DFT results

Task: estimate the PET-OMat-S (machine-learned potential) result for spinel ZnGa2O4 [Fd-3m] (-1.5% uniaxial strain along [111]).
Answer: mean atomic volume 11 A^3/atom